{"formula": "aluminum nitride", "case": "(Zn_Al + Zn_Al) complex, charge +1, spin 3/2, about Cs symmetry, nucleus: N with 2 Al at 1.86 to 1.92 Å and 2 Zn at 1.99 Å, 3.27 Å from the atom with the most spin", "xc": "r²SCAN on HSE06 geometries", "remark": "in a test radical the isotropic part was over 25% off the all-electron value", "isotropic ¹⁴N hyperfine coupling a [MHz]": 9.29, "axial ¹⁴N hyperfine coupling b (A∥ = a + 2b) [MHz]": 6.13}
{"formula": "h-BN", "sg": "P63/mmc", "case": "C on B's site next to C on B's site, at the measured lattice, charge +1, spin 1/2, about C2v symmetry, nucleus: N with 2 C at 1.39 Å and 1 B at 1.52 Å, 1.39 Å from the atom with the most spin", "xc": "PBEsol on HSE06 geometries", "isotropic ¹⁴N hyperfine coupling a [MHz]": -8.03, "axial ¹⁴N hyperfine coupling b (A∥ = a + 2b) [MHz]": -1.28, "quadrupole coupling eQVzz/h of ¹⁴N [MHz]": 2.31, "net spin on the atom (in its Voronoi cell) [electrons]": -0.007}
{"formula": "wurtzite GaN", "sg": "P63mc", "case": "Fe on Ga's site next to interstitial Li, charge +1, spin 5/2, about Cs symmetry, nucleus: N with 3 Ga at 1.94 to 1.95 Å and 1 Fe at 1.97 Å, 1.97 Å from the atom with the most spin", "xc": "DFT-HSE06", "isotropic ¹⁴N hyperfine coupling a [MHz]": 5.12, "axial ¹⁴N hyperfine coupling b (A∥ = a + 2b) [MHz]": 0.96, "quadrupole coupling eQVzz/h of ¹⁴N [MHz]": -0.67, "field-gradient asymmetry η": 0.05, "net spin on the atom (in its Voronoi cell) [electrons]": 0.167, "net s spin on the atom (in its PAW sphere) [electrons]": 0.010}
{"formula": "β-silicon nitride", "sg": "#176", "case": "Os_Si, charge +2, spin 1, about Cs symmetry, nucleus: N with 2 Si at 1.76 to 1.79 Å and 1 Os at 1.86 Å, 1.86 Å from the atom with the most spin, mean of 2 alike", "xc": "r²SCAN on HSE06 geometries", "remark": "the ground state is unsure; in a test radical the isotropic part was over 25% off the all-electron value", "isotropic ¹⁴N hyperfine coupling a [MHz]": 5.25, "axial ¹⁴N hyperfine coupling b (A∥ = a + 2b) [MHz]": 4.61}